DFT results

gaseous Pt(CO)2(CNMe)⁺, doublet, cation of: dicarbonyl(methyl isocyanide)platinum
functional: ωB97X-D3(BJ)
max Hirshfeld ρ_spin on one CO ligand: 0.11
Hirshfeld spin population on the methyl isocyanide ligand: 0.08

gaseous W(CO)4(SMe2)⁺, doublet, cation of: tetracarbonyl(dimethyl sulfide)tungsten
functional: ωB97X-D3(BJ)
max Hirshfeld ρ_spin on one CO ligand: 0.17
Hirshfeld spin population on the dimethyl sulfide ligand: 0.02

gaseous Ru(CO)3(py)⁺, doublet, cation of: tricarbonyl(pyridine)ruthenium
functional: ωB97X-D3(BJ)
max Hirshfeld ρ_spin on one CO ligand: 0.01
Hirshfeld spin population on the pyridine ligand: 0.02

gaseous Ru(chd)(CO)3⁺, doublet, cation of: tricarbonyl(1,3-cyclohexadiene)ruthenium
functional: ωB97X-D3(BJ)
max Hirshfeld ρ_spin on one CO ligand: 0.07